baddeleyite-type hafnia, tin-copper pair (Sn(Hf)–Cuᵢ), charge +2, spin 1/2, about C1 symmetry, nucleus: O with 1 Cu at 1.90 Å and 3 Hf at 2.13 to 2.20 Å, 1.9 Å from the atom with the most spin by HSE06 → smallest-magnitude principal value of the ¹⁷O hyperfine tensor -15.7 MHz, ¹⁷O HFC principal value Aii (second largest in magnitude) -15.8 MHz, ¹⁷O HFC principal value Aii (greatest in magnitude) -64.2 MHz, core-polarisation term of the isotropic ¹⁷O HFCC 12.8 MHz
(CH₃)₂NNH₂* → CH₃N(CH₂)NH₂* + H* on Rh(111) at a MeCp precoverage of 1.9 nm⁻², 1.57 nm² cell by harmonic transition-state theory on optB88-vdW//rev-vdW-DF2 (remark: the same calculation in rev-vdW-DF2 missed its lab check on clean surfaces' barriers; any barrier to entering the layer is left out; may be too fast, as any rise to the separated fragments isn't counted) → log10 of the unblocked reaction probability per gas-surface encounter at 300 °C (no blocking by the layer) -0.1
4H-SiC in P63mc, Mg on Si's site next to Si on C's site, on the quasi-cubic site of C and the quasi-cubic site of Si, net spin 2 μB at charge +2 and 1 μB at charge +1, in a metastable form at charge +1 by HISS (remark: one charge is never the lowest (negative U); it has rearranged away from the named sites; such values missed their lab check) → emission bandwidth at 0 K for electron capture by a center of charge +2 0.36 eV, PL band width W(0 K) for hole capture by the +1 state 0.39 eV
transition state of the gas-phase protolysis InCp + CH3OH → In(CH3O) + CpH, singlet path by ωB97X-D3(BJ) → bond-breaking In···C distance 2.84 angstrom, MBO of the breaking In–C bond 0.51, bond-breaking H···O distance 1.33 angstrom, MBO of the breaking H–O bond 0.32, interatomic distance R(In-O) of the incipient bond 2.16 angstrom, Mayer bond order (MBO) of the In–O bond being formed 0.50
(10-14) CoCl₂ with one additional CoCl₂ unit, reaction Co* + 2 Cl* + HI(g) → CoClI(g) + HCl(g) at the added Co atom (originally bonded to 4 Cl), 1.49 nm² cell by HSE06-D3(BJ)//r2SCAN+rVV10 (remark: r2SCAN+rVV10 missed its lab check on which materials etch) → overall reaction energy, normalised to the number of atoms removed 1.23 eV
alpha-Al2O3 in R-3c, Ca on Al's site next to Zr on Al's site, charge +2, spin 1, about C1 symmetry, nucleus: O with 3 Al at 1.87 to 1.94 Å, 1 O at 2.13 Å and 1 Ca at 2.14 Å, 2.13 Å from the atom with the most spin by r2SCAN on HSE06 geometries → ¹⁷O quadrupolar coupling constant CQ -6.18 MHz, spin density integrated over the atom's Voronoi cell 0.413 electrons
baddeleyite (zirconium dioxide), germanium-vacancy pair (Ge(Zr)–Va(O)), charge +1, spin 1/2, on the O site with 3 Zr at a mean 2.09 Å, about C1 symmetry, nucleus: O with 3 Zr at 2.04 to 2.21 Å, 2.81 Å from the atom with the most spin by HSE06 (remark: this charge is never the stable one) → isotropic hyperfine parameter a for ¹⁷O -32.2 MHz, ¹⁷O anisotropic HFCC A_aniso (A∥ = A_iso + 2A_aniso) -7.96 MHz, ¹⁷O quadrupolar coupling constant CQ 1.30 MHz, nuclear quadrupole coupling asymmetry η 0.19, spin density integrated over the atom's Voronoi cell 0.066 electrons, site-projected net spin of s character (PAW sphere) 0.004 electrons
amorphous ternary oxide containing gallium and zinc in a mole ratio of 1 to 1, Ga atom (bonded to 4 O; 3.90 Å from the defect) at an O vacancy (charge +2; the missing O was bonded to 2 Ga and 1 Zn; nearest metals Zn at 1.6 Å, Ga at 2.2 Å, Ga at 2.6 Å, Zn at 3.2 Å and Ga at 3.3 Å) by r²SCAN (remark: such values missed their lab check; a learned potential made the glass; includes a lasting rearrangement of the glass; the sign means little, as η is near 1) → ⁷¹Ga C_Q -13.5 MHz, asymmetry parameter of the nuclear quadrupole interaction 0.94
bare (110)-oriented copper surface, ordered monolayer of the phosphonic acid C10H6F17O3P (R-PO(OH)2 → RPO3H* + ½ H2, R = 1H,1H,2H,2H-perfluorodecyl), 3.72 molecules per nm², 2 per cell by r2SCAN+rVV10 on rev-vdW-DF2 geometries (remark: not checked against measurements) → work function of the unfunctionalized surface 4.55 eV
H atom transfer from adsorbed CH₃CHNCH₃ to the Al-terminated NiAl(100) surface, leaving CH₃CNCH₃* by harmonic transition-state theory on optB88-vdW//rev-vdW-DF2 (remark: the same calculation in rev-vdW-DF2 missed its lab check on barriers) → base-10 logarithm of the forward reaction rate constant in s⁻¹ at 200 °C 9.1, base-10 logarithm of the forward reaction rate constant in s⁻¹ at 300 °C 9.9, base-10 logarithm of the forward reaction rate constant in s⁻¹ at 400 °C 10.4, base-10 logarithm of the per-site reverse rate constant in s⁻¹ at 300 °C and unit coverages 6.5, log10 of the reactive uptake coefficient per gas-surface collision at T = 300 °C 0.0
polar Pca2₁ ZrO₂ containing Be on 3.12% of cation sites together with compensating O-site vacancies on 1.56% of O sites, (001) film at 0% biaxial strain, one quasi-random Zr31BeO63 cell, uniform polarization reversal through the tetragonal structure by r2SCAN+rVV10 (remark: this method missed its lab check; real films switch at far lower fields) → ideal coercive field from the steepest point of the switching energy profile, forward 6.3 MV/cm, intrinsic coercive field from max. dE/dP along the path, backward switching 15.6 MV/cm
splitting of Ti(CH₃)Cl₃* into TiCl₃* + CH₃* on the mixed silicon/titanium-terminated Ti₅Si₃(0001) surface by harmonic transition-state theory on optB88-vdW//rev-vdW-DF2 (remark: the same calculation in rev-vdW-DF2 missed its lab check on barriers; a stray imaginary mode, so a lower structure may lie near; the program warned about an electronic state; it probably has a faster way to split) → log10 of the reactive uptake coefficient per gas-surface collision at T = 300 °C 0.0
an extra Cl atom in amorphous W36Si14N50, mean over cells, without zero-point energy by RPBE on rescaled r2SCAN geometries (remark: not checked against measurements; a cell of the glass isn't fully settled; a site's energy may be too low, if the glass itself settled; a most stable site has a host atom moved to another place, and a lower one may have been missed; a learned potential made the glass) → energy change per atom on dissolving from Cl₂ gas into the most stable site -0.50 eV
Mo(110) with no preadsorbed species, band of the rock of CH3 bonded to C (mixed with the twist of CH2 bonded to C and Zn; the highest in wavenumber of 5 such; one mode per cell) at the reacting site after the step ZnEt2 → ZnEt* + Et*, 1.1 nm² cell by rev-vdW-DF2 (remark: not checked against measurements; the product may have lower forms) → IR band intensity per simulation cell (electric field along the surface normal) 0.0 km/mol
NH₂/NH-terminated β-Si₃N₄(0001) (6.0 and 6.0 nm⁻², respectively), reaction N-H* + SnMe(NMe2)3 → N-SnMe(NMe2)2* + HNMe2 (first ligand exchange), 1.50 nm² cell by r2SCAN+rVV10 (remark: this method missed its lab check on barriers) → Ea (from the adsorbed state) 0.77 eV, barrier height measured from the separated reactants 0.02 eV, back-reaction barrier from the surface-bound products 1.05 eV, effective activation barrier E_eff (maximum height of any state above any preceding state, desorption included) 0.77 eV
aqueous conversion of [Ru(HO2)2(H2O)4]²⁺ (octahedral, triplet, ligand bound by 2 O, protonated at O ×2) to [Ru(HO2)2(H2O)4]²⁺ (octahedral, singlet, ligand bound by 2 O, protonated at O ×2), ligand, in any protonation state: peroxide by PBE0-D3(BJ)/SMD//B3LYP-D4 with no outer waters (remark: not checked against measurements; a ligand is largely a radical, so the oxidation state is only formal) → standard Gibbs energy change at 25 °C -13.3 kJ mol⁻¹
amorphous ternary oxide containing indium and gallium in a mole ratio of 2 to 1, O atom (bonded to 2 In and 1 Ga at 1.80 to 2.17 Å), defect-free, quenched sample 7 by r2SCAN with semicore states (remark: such values missed their lab check; a learned potential made the glass) → ¹⁷O C_Q 5.49 MHz
AlEt₃ adsorbed on clean Pd(111), coverage 0.95 per nm², intact by r2SCAN+rVV10 (remark: this method missed its lab check; partly dissociated, with a bond stretched by over 18%; counts from the monomer, though the vapour can be largely dimers; at best metastable, as a reacted form is lower in r2SCAN+rVV10) → adsorbate binding energy Eb (more negative = stronger binding) -3.03 eV
wurtzite AlN with Sr on 4.17% of the cation sites and Zr on 4.17% of the cation sites, stress-free, one quasi-random Al44Sr2Zr2N48 cell, uniform polarization reversal through the layered hexagonal structure by HSE06 on r2SCAN+rVV10 geometries (remark: not checked against measurements) → ferroelectric switching barrier 234.8 meV per formula unit
CH₃NH₂(ads) → CH₃(ads) + NH₂(ads) on Mo₅Si₃(110) with Si termination by harmonic transition-state theory on rev-vdW-DF2 (remark: this method missed its lab check on barriers; only an estimate, as no saddle converged) → base-10 logarithm of the forward reaction rate constant in s⁻¹ at 200 °C -1.3, base-10 logarithm of the forward reaction rate constant in s⁻¹ at 300 °C 1.3, base-10 logarithm of the forward reaction rate constant in s⁻¹ at 400 °C 3.1, base-10 logarithm of the per-site reverse rate constant in s⁻¹ at 300 °C and unit coverages -8.4, log10 of the reactive uptake coefficient per gas-surface collision at T = 300 °C -6.5
boron nitride in F-43m, diffusion of interstitial hafnium, path: the lowest for long-range travel, charge +4 by r²SCAN (remark: not checked against measurements) → lowest principal value of the elastic dipole difference, saddle point minus orientation-averaged ground state (positive = expansive) -17.2 eV, ΔP2 (ΔP1 ≤ ΔP2 ≤ ΔP3), principal values of the saddle-point elastic dipole minus the orientation-averaged ground-state dipole, positive = expansive 12.5 eV, ΔP_max, largest principal elastic dipole of the transition state after subtracting the orientation-averaged ground-state dipole (positive for dilatation of the crystal) 32.1 eV
homogeneous gas-phase silylation step WOCl₄ + Si₂Cl₆ → WO(SiCl₃)Cl₃ + SiCl₄ by PBE0-D3(BJ)//ωB97X-D3(BJ) (remark: not checked against measurements) → molar reaction enthalpy ΔrH at T = 298 K -15.5 kJ mol⁻¹
germanium in Fd-3m, interstitial Ti at the full screw dislocation core, Burgers vector 1/2⟨110⟩, line along ⟨110⟩, core structure: glide set, reconstructed with a double period, one defect per 16.1 Å of line by r²SCAN (remark: this method missed its lab check in Si; the core shifts or is rebuilt, so it depends on the defects' spacing) → binding energy to the dislocation (positive = attractive) at a Fermi level 0.05 eV above the VBM 1.01 eV, binding energy to the dislocation (positive = attractive) at a Fermi level 0.15 eV above the VBM 1.17 eV
wurtzite GaN in P63mc, Cd on Ga's site next to Zn on Ga's site, charge 0, spin 1, about C1 symmetry, nucleus: Ga with 4 N at 1.90 to 1.95 Å, 3.36 Å from the atom with the most spin by PBEsol on HSE06 geometries (remark: the isotropic part lacks core polarization) → isotropic hyperfine parameter a(⁶⁹Ga) -22.8 MHz, ⁶⁹Ga anisotropic hyperfine parameter b (A∥ = a + 2b) 0.31 MHz
a Ga vacancy near the interface of Al2O3 on Ga-terminated GaAs(001), 9.0 Å into the GaAs from interface 2, the lower cation-terminated (001) face of GaAs against Al2O3, at a site bonded to 4 As by r²SCAN (remark: one site in one model; the same calculation in HSE06 missed its lab check) → (-2/-3) charge transition level above the VBM of GaAs 0.57 eV
H-modified Si(100) (6.8 H atoms/nm² added to the clean p(2×2) buckled-dimer surface), recoil ejection of H from the surface, kick along the outward normal to the H atom, which has 1 H-Si bond to the surface and is outermost, 1.18 nm² cell at 0 K, one trajectory after a recoil of 3.707 eV by r2SCAN molecular dynamics → local moment μ_H (within atomic spheres, t = 2.13 fs) 0.00 μ_B, local moment μ_H (within atomic spheres, t = 4.92 fs) 0.00 μ_B, local moment μ_H (within atomic spheres, t = 9.08 fs) 0.32 μ_B, local moment μ_H (within atomic spheres, t = 15 fs) 0.36 μ_B
interstitial hydrogen in amorphous indium silicon oxide (In:Si = 14:1), 152-atom sample no. 5, Fermi level at the conduction band minimum, against ½H2 by HSE06 (remark: a learned potential made the glass; not checked against measurements) → formation energy at the most stable site in charge state +1 -1.68 eV, formation energy at the most stable site in charge state -1 (hydride only at charge -1) 1.28 eV
molybdenum disilicide in P6₂22, C40 structure, in shear on (11-21) along [1-100], other stresses relaxed by r²SCAN (remark: treated as a metal, though r2SCAN gives it a small gap) → Cauchy shear stress at 1.4% shear strain 2.51 GPa, Cauchy shear stress at 3.5% shear strain 6.24 GPa, Cauchy shear stress at 7% shear strain 12.1 GPa, Cauchy shear stress at 10.5% shear strain 17.2 GPa, Cauchy shear stress at 14% shear strain 21.1 GPa, Cauchy shear stress at 17.5% shear strain 23.7 GPa
bare Ta(110), Br atom (bonded to 4 Ta of the surface) of reacted HBr (split into Br (on Ta) and H (on Ta)), coverage 0.81 per nm² by r2SCAN on r2SCAN+rVV10 geometries (remark: other products may be lower) → ground-state q_Bader(Br) -0.64 e, QTAIM charge of Br in the presence of the core hole, including the hole's charge -0.12 e, number of electrons gained by the adsorbate on core-hole formation from Bader analysis, which overestimates the charge transfer 0.48
indium(III) phosphide, beryllium-tin pair (Be(In)–Sn(In)), charge 0, Cs symmetry by PBEsol at r2SCAN's lattice → average Be–P bond length (4 bonds of the defect Be, 64-site supercell, single k-point) 2.266 angstrom
precursor complex in the gas-phase ligand metathesis of AlF₃ with GeH₄ giving AlHF₂ and GeH₃F, singlet by PBE0-D3(BJ)//ωB97X-D3(BJ) (remark: not checked against measurements) → ΔH_298 with respect to the isolated reactants -35.0 kJ mol⁻¹
amorphous InGaZnO4 (cooled at 3 K/ps), O atom (bonded to 2 In and 1 Zn; 3.20 Å from the defect) at interstitial H (charge +1; as a hydroxyl; nearest metals Ga at 2.3 Å, Ga at 2.6 Å, In at 2.8 Å, Zn at 2.9 Å and In at 3.0 Å) by r²SCAN (remark: not checked against measurements; a learned potential made the glass; includes a lasting rearrangement of the glass; without the cell's charged background, about 0.2 eV higher per unit of positive charge; with the core hole its sign may differ) → initial-state oxygen 1s core-electron binding energy minus its mean value in the film without defects -0.63 eV, O 1s BE shift (initial state only, same atom, defective minus pristine) -0.14 eV